Computed values

We ran AM05 on SrAl2HfO6 [I-42m] and found that its m$_e$* is 1.16 m_e.
We ran DFT-r2SCAN on orthorhombic GeSi$_2$O$_6$ [C222] and found that its m$_e$* is 0.53 m_e.
We ran DFT-PBEsol on orthorhombic PbBi$_2$TiO$_6$ [Pmm2] and found that its m$_e$* is 0.55 m_e.
When trigonal ordered WSe$_{0.25}$Te$_{1.75}$ [P3m1] is calculated with rVV10, the m$_e$* is 0.53 m_e.
When tetragonal Sr$_2$TiSnO$_6$ [I4/m] (-4.5% isotropic strain within the (100) plane) is calculated with DFT-PBEsol (remark: doubtful), the m$_e$* is 0.84 m_e.
We ran DFT-PBEsol on Sn2SiGeO8 [Pmmm] (+1% biaxial strain in the (001) plane) and found that its m$_e$* is 0.21 m_e.
We ran DFT-PBEsol on trigonal ordered Ga$_{0.5}$Al$_{0.5}$N [P3m1] and found that its m$_e$* is 0.23 m_e.
We ran DFT-PBEsol on monoclinic ordered In$_{0.5}$Al$_{1.5}$O$_3$ [Cm] (+0.8% isotropic strain within the (001) plane) and found that its m$_e$* is 0.32 m_e.
We ran DFT-PBE on orthorhombic ordered W$_{0.75}$Mo$_{0.25}$O$_3$ [Pmm2] (-1.6% isotropic strain within the (001) plane) (remark: doubtful) and found that its m$_e$* is 0.25 m_e.
We ran DFT-r2SCAN on cubic SrTiO$_3$ (cell parameters taken from BaTiO$_3$) and found that its m$_e$* is 0.64 m_e. As measured, SrTiO3 (Pm-3m) has an electron mass of 1.3 m_e (density-of-states, degenerate n-type, Schottky barrier tunnelling).
We ran DFT (LDA) on rhombohedral LiAu$_3$O$_2$ [R-3m] and found that its m$_e$* is 0.57 m_e.
We ran DFT-PBEsol on monoclinic Ag$_2$BiO$_3$ [Pc] (+3.38% [100]/[010] shear strain) (remark: doubtful: it relaxed to a cell whose proportions differ from the given one's by over 8%) and found that its m$_e$* is 1.65 m_e.
When orthorhombic MgCd$_2$SnO$_4$ [Amm2] (uniaxial [010] strain of -2%) is calculated with r2SCAN+D3(BJ), the m$_e$* is 0.35 m_e.
When gamma-SnF2 [P41212] (+1.5% uniaxial strain along [001]) is calculated with DFT (LDA), the m$_e$* is 0.64 m_e.
When tetragonal LiCa$_2$LaTi$_4$O$_{12}$ [I4/mmm] (at 4 gigapascals) is calculated with DFT (LDA), the m$_e$* is 0.53 m_e.
When BaHfS3 [I4/mcm] is calculated with DFT-r2SCAN, the m$_e$* is 0.35 m_e.
We ran WC on monoclinic ordered Cd$_{0.25}$Zn$_{0.75}$Te [Cm] (-1.5% isotropic strain within the (001) plane) and found that its m$_e$* is 0.08 m_e.
When rhombohedral KLiTa$_2$O$_6$ [R3] (+1.2% isotropic strain within the (0001) plane) is calculated with rev-vdW-DF2, the m$_e$* is 0.67 m_e.
When trigonal CsScMo$_2$O$_8$ [P-3m1] (uniaxial [1-100] strain of -0.5%) is calculated with DFT-r2SCAN, the m$_e$* is 1.16 m_e.
When orthorhombic LaYAl$_2$O$_6$ [Imm2] is calculated with DFT-PBEsol, the m$_e$* is 0.79 m_e.
We ran DFT-PBE on orthorhombic Y$_3$In$_5$N$_8$ [Cmm2] (+2.4% isotropic strain within the (001) plane) and found that its m$_e$* is 0.16 m_e.
We ran DFT-r2SCAN on monoclinic LaHO$_2$ [P2$_1$/m] (-3% isotropic strain within the (001) plane) and found that its m$_e$* is 0.60 m_e.
When monoclinic Y$_2$TaAsO$_8$ [Cm] is calculated with DFT-r2SCAN, the m$_e$* is 1.43 m_e.
We ran DFT (LDA) on an isolated sheet of NbSI$_2$ and found that its m$_e$* is 0.29 m_e.
We ran DFT-PBE on trigonal MgCdZn$_2$S$_4$ [P3m1] (uniaxial [11-20] strain of -0.75%) and found that its m$_e$* is 0.18 m_e.
When cubic CsRbSnCl$_6$ [F-43m] is calculated with DFT-r2SCAN, the m$_e$* is 0.64 m_e.
We ran DFT-r2SCAN on orthorhombic MgGeP$_2$ [Pna2$_1$] (remark: doubtful) and found that its m$_e$* is 0.45 m_e.
When tetragonal Li$_2$SrTa$_2$O$_7$ [I4/mmm] (+3% uniaxial deformation along [001], cell otherwise fixed) is calculated with DFT-PBE, the m$_e$* is 0.43 m_e.
When 14H-SiC is calculated with GFN1-xTB (tight binding), the m$_e$* is 0.62 m_e. Measurements on SiC (phase not stated) find an electron mass of 0.6 m_e.
We ran PBE+D3(BJ) on GeSn3S5Se3 [Pm] (remark: doubtful) and found that its m$_e$* is 0.38 m_e.
When rhombohedral K$_2$ZnC$_2$O$_6$ [R-3m] is calculated with DFT-PBEsol (remark: doubtful), the m$_e$* is 0.65 m_e.
When tetragonal HfTiZr$_2$O$_8$ [I-42m] (+2% isotropic strain within the (100) plane) is calculated with DFT-PBEsol, the m$_e$* is 2.92 m_e.